{"compound": "W2TiMoS8", "space_group": "No. 156", "system": "vanadium incorporated on the Mo sublattice, 1/4 substitution", "method": "r2SCAN+D3(BJ)", "electronic density of states near the Fermi level (within about 0.4 eV) [states/eV per atom]": 0.188}
{"compound": "ScHf3Zn8", "space_group": "No. 156", "method": "SOGGA", "electronic density of states near the Fermi level (within about 0.4 eV) [states/eV per atom]": 0.875}
{"compound": "trimolybdenum phosphide", "space_group": "No. 5", "system": "As incorporated on the P sublattice (As_P), 1/8 substitution", "method": "HSE06", "electronic density of states near the Fermi level (within about 0.4 eV) [states/eV per atom]": 0.560}
{"compound": "inverse Heusler Mn2CoGe", "method": "r2SCAN", "electronic density of states near the Fermi level (within about 0.4 eV) [states/eV per atom]": 0.568, "spin polarization near the Fermi level [%]": -35.00, "highest spin magnetic moment among all atomic sites [μ_B]": 3.853}
{"compound": "Li2ZnSi", "space_group": "No. 164", "system": "Ga incorporated on the Zn sublattice (Ga_Zn), 1/18 substitution", "method": "BEEF-vdW", "electronic density of states near the Fermi level (within about 0.4 eV) [states/eV per atom]": 0.080}
{"compound": "ordered TiTa0.5Nb0.5N2", "space_group": "No. 139", "system": "C incorporated on the N sublattice (C_N) (next to 1 Nb, 1 Ta and 4 Ti), 1/20 substitution", "method": "TM", "electronic density of states near the Fermi level (within about 0.4 eV) [states/eV per atom]": 0.421}
{"compound": "Cd3Sn2PbAs3Sb3", "space_group": "Cm", "method": "r2SCAN+rVV10+SOC", "electronic density of states near the Fermi level (within about 0.4 eV) [states/eV per atom]": 0.118}
{"compound": "Li2Tl", "space_group": "Cmcm", "system": "In substituting for Tl, 1 in 12", "method": "SOGGA", "electronic density of states near the Fermi level (within about 0.4 eV) [states/eV per atom]": 0.284}
{"compound": "CoNiAs", "space_group": "No. 62", "system": "neutral As-site vacancy (V_As), 24 atoms per supercell", "method": "v2-sregTM", "electronic density of states near the Fermi level (within about 0.4 eV) [states/eV per atom]": 0.736, "spin polarization near the Fermi level [%]": -23.69, "total magnetization of the cell [μ_B]": 4.038, "highest spin magnetic moment among all atomic sites [μ_B]": 1.306}
{"compound": "Cr2Co3Ni3S8", "space_group": "No. 22", "method": "PBEsol", "electronic density of states near the Fermi level (within about 0.4 eV) [states/eV per atom]": 0.803, "spin polarization near the Fermi level [%]": -3.05, "highest spin magnetic moment among all atomic sites [μ_B]": 0.859, "mixing energy relative to CrNi3S4 and CrCo3S4 in the P-43m structure [meV atom⁻¹]": 3.276}
{"compound": "ZnV2O4", "space_group": "I41/amd", "system": "Mg substituting for Zn, 1 in 4", "method": "LDA", "remark": "not the ground state", "electronic density of states near the Fermi level (within about 0.4 eV) [states/eV per atom]": 0.703, "spin polarization near the Fermi level [%]": 68.19, "total magnetization of the cell [μ_B]": 14.97, "highest spin magnetic moment among all atomic sites [μ_B]": 1.705}
{"compound": "monoclinic barium bismuth oxide", "space_group": "No. 12", "method": "HSE06", "electronic density of states near the Fermi level (within about 0.4 eV) [states/eV per atom]": 0.015}